Calculated properties

Q: What does r²SCAN give for a nitrogen dopant on an oxygen site (site 1 of 4) in monazite-type lanthanum chromate(V) (substitution level 1/16)?
A: The length of lattice vector a is 6.661 Å, the b-axis length is 7.254 Å, the c is 8.386 Å, the average nearest-neighbor distance at the doped site is 1.602 Å and the ΔV_atom/V_atom is 0.330 %.

Q: What does PBEsol give for Co substituting for Mn in Mn3Pt (space group Pm-3m) (1 in 24) (remark: doubtful)?
A: The length of lattice vector a is 3.646 Å, the average bond length at the dopant site (12 nearest neighbors) is 2.571 Å and the ΔV_atom/V_atom is 4.594 %.

Task: estimate the r²SCAN result for an aluminum dopant on a gallium site in SrZn3Ga (space group I4mm) (substitution level 1/5).
Answer: length of lattice vector a 4.338 Å, c 10.71 Å, average bond length at the dopant site (5 nearest neighbors) 2.594 Å and ΔV_atom/V_atom 0.473 %

Task: estimate the r²SCAN result for a germanium dopant on an arsenic site (site 3 of 3) in Sc6PAs5 (space group C2/m) (substitution level 1/20).
Answer: length of lattice vector a 6.676 Å, b-axis length 11.56 Å, c 6.677 Å, average bond length at the dopant site (6 nearest neighbors) 2.726 Å and ΔV_atom/V_atom 0.147 %

Experiment gives ReAl12 (Im-3) a = 7.527 Å (WAl12 type).
Task: estimate the r²SCAN result for ReAl12 (space group Im-3).
Answer: length of lattice vector a 7.481 Å

Q: What does r²SCAN give for a zirconium dopant on a tantalum site in HfTaC2 (space group R-3m) (substitution level 1/7)?
A: The length of lattice vector a is 3.221 Å, the c is 15.83 Å, the average bond length at the dopant site (6 nearest neighbors) is 2.302 Å and the ΔV_atom/V_atom is 1.145 %.

Task: estimate the r²SCAN result for an indium dopant on a cadmium site in ordered Cd0.25Zn0.75Se0.25Te0.75 (space group R3m) (substitution level 1/4).
Answer: length of lattice vector a 4.344 Å, c 42.59 Å, average bond length at the dopant site (4 nearest neighbors) 2.789 Å and ΔV_atom/V_atom 1.286 %

Task: estimate the r²SCAN result for a platinum dopant on a silver site in Ca2IrAgC (space group P4/mmm) (substitution level 1/6).
Answer: length of lattice vector a 5.129 Å, c 3.814 Å, average bond length at the dopant site (8 nearest neighbors) 3.089 Å and ΔV_atom/V_atom -0.556 %

Task: estimate the r2SCAN+D3(BJ) result for a nitrogen dopant on a sulfur site in HfSTe (space group P2_1/m) (substitution level 1/8).
Answer: length of lattice vector a 6.568 Å, b-axis length 3.725 Å, c 6.770 Å, average bond length at the dopant site (3 nearest neighbors) 2.034 Å and ΔV_atom/V_atom -1.072 %

Q: What does r²SCAN give for AuSb (space group Fm-3m)?
A: The length of lattice vector a is 5.699 Å, the mass per unit volume is 11.44 g/cc, the average nearest-neighbor distance is 2.850 Å and the shortest interatomic distance d_min is 2.850 Å.

Task: estimate the r²SCAN result for an aluminum dopant on a tantalum site in α-tantalum hemicarbide (substitution level 1/18).
Answer: length of lattice vector a 3.104 Å, c 4.935 Å, average bond length at the dopant site (3 nearest neighbors) 2.252 Å and ΔV_atom/V_atom -0.595 %

Q: What does r2SCAN+D3(BJ) give for ordered In0.625Ga0.375Se0.875S0.125 (space group P1)?
A: The length of lattice vector a is 3.895 Å, the b-axis length is 6.750 Å and the c is 17.06 Å.

Q: What does r²SCAN give for a zinc dopant on a cobalt site in ZrCo2BSi (space group I4mm) (substitution level 1/10)?
A: The length of lattice vector a is 3.607 Å, the c is 9.106 Å, the average bond length at the dopant site (4 nearest neighbors) is 2.270 Å and the ΔV_atom/V_atom is 1.280 %.

Q: What does r²SCAN give for Mn substituting for Cu in Ca2YCu2 (space group P4/mbm) (1 in 12)?
A: The length of lattice vector a is 7.449 Å, the c is 4.581 Å, the average nearest-neighbor distance at the doped site is 2.457 Å and the ΔV_atom/V_atom is 1.488 %.

Q: What does HSE06 give for a tin dopant on a lead site in K2PbSeTe (space group P-1) (substitution level 1/6)?
A: The length of lattice vector a is 9.428 Å, the b-axis length is 4.564 Å, the c is 9.905 Å, the average nearest-neighbor distance at the doped site is 2.582 Å and the ΔV_atom/V_atom is -0.738 %.

Q: What does r²SCAN give for ordered Si0.5Ge0.4Sn0.1 (space group Cm)?
A: The length of lattice vector a is 13.19 Å, the b-axis length is 3.981 Å and the c is 9.771 Å.

Q: What does PBEsol give for Hf4GaAsN2 (space group P-6m2)?
A: The length of lattice vector a is 3.278 Å and the c is 12.94 Å.

Task: estimate the r²SCAN result for a strontium dopant on a barium site (site 2 of 2) in Ba2Bi2O7 (space group Imma) (substitution level 1/8).
Answer: length of lattice vector a 7.995 Å, b-axis length 10.99 Å, c 8.151 Å, average bond length at the dopant site (8 nearest neighbors) 2.751 Å and ΔV_atom/V_atom -0.914 %

Task: estimate the r²SCAN result for Sb substituting for Se in a sheet of Nb2WS4Se2 (1 in 8).
Answer: length of lattice vector a 5.767 Å, b-axis length 10.02 Å, separation of the outermost nuclei along the surface normal 3.800 Å, average bond length at the dopant site (3 nearest neighbors) 2.893 Å and areal strain based on area per atom -0.573 %

Q: What does r²SCAN give for S substituting for O in Zr3O (space group R-3c) (1 in 8)?
A: The length of lattice vector a is 5.693 Å, the c is 15.79 Å, the average bond length at the dopant site (6 nearest neighbors) is 2.447 Å and the ΔV_atom/V_atom is 2.591 %.

Q: What does r2SCAN+rVV10 give for a silver dopant on a zirconium site in ordered Zr0.5Ti0.5Se2 (space group P2/m) (substitution level 1/4)?
A: The length of lattice vector a is 6.063 Å, the b-axis length is 3.591 Å, the c is 6.460 Å, the average bond length at the dopant site (6 nearest neighbors) is 2.691 Å and the ΔV_atom/V_atom is -1.659 %.

Q: What does r²SCAN give for Ti4TaAl5 (space group P4/mmm)?
A: The length of lattice vector a is 2.813 Å and the c is 20.40 Å.

Task: estimate the HSE06+D3 result for ZrSe2Br2 (space group C2/m).
Answer: length of lattice vector a 6.779 Å, b-axis length 12.44 Å and c 7.200 Å

Task: estimate the r²SCAN result for a phosphorus dopant on a selenium site (site 2 of 3) in Zn6S2Se3Te (space group Cm) (substitution level 1/9).
Answer: length of lattice vector a 13.22 Å, b-axis length 3.944 Å, c 11.35 Å, average bond length at the dopant site (4 nearest neighbors) 2.292 Å and ΔV_atom/V_atom -0.863 %

Task: estimate the r²SCAN result for a gold dopant on a titanium site in Ti6Ir7Al16 (space group Fm-3m) (substitution level 1/6).
Answer: length of lattice vector a 12.10 Å, average bond length at the dopant site (16 nearest neighbors) 3.191 Å and ΔV_atom/V_atom 0.420 %

Q: What does r²SCAN give for ordered W0.75Mo0.25 (space group Fm-3m)?
A: The length of lattice vector a is 6.328 Å.

Q: What does r²SCAN give for Sb substituting for Ge in Zn2GeO4 (space group R-3) (1 in 6)?
A: The length of lattice vector a is 14.27 Å, the c is 9.608 Å, the average bond length at the dopant site (4 nearest neighbors) is 1.946 Å and the ΔV_atom/V_atom is 1.766 %.

Q: What does r²SCAN give for Sb substituting for Ge (site 2 of 3) in SnGe3Si10 (space group R3m) (1 in 9)?
A: The length of lattice vector a is 3.944 Å, the c is 67.95 Å, the average bond length at the dopant site (4 nearest neighbors) is 2.592 Å and the ΔV_atom/V_atom is 1.077 %.

As measured, FePt3 (Pm-3m) has a = 3.86 Å (L1_2 cubic) and a density of 18.42 g/cm³ (isoferroplatinum, calculated from X-ray cell).
Q: What does PBEsol give for L12 FePt3 (space group Pm-3m)?
A: The length of lattice vector a is 3.856 Å, the mass per unit volume is 18.56 g/cc, the average nearest-neighbor distance is 2.727 Å and the Pt–neighbour distance averaged over the 12 closest atoms is 2.727 Å.

Task: estimate the r²SCAN result for InGa2N2As (space group P3m1).
Answer: length of lattice vector a 3.567 Å, c 8.851 Å, mass per unit volume 6.083 g/cc, average nearest-neighbor distance 2.041 Å and shortest interatomic distance d_min 1.928 Å

Q: What does PBEsol give for CrPd14Te (space group P4/mmm)?
A: The length of lattice vector a is 5.531 Å and the c is 7.752 Å.

Q: What does r²SCAN give for an aluminum dopant on a gallium site in YAu2Ga2 (space group I4/mmm) (substitution level 1/10)?
A: The length of lattice vector a is 4.041 Å, the c is 12.07 Å, the average bond length at the dopant site (8 nearest neighbors) is 2.718 Å and the ΔV_atom/V_atom is -0.049 %.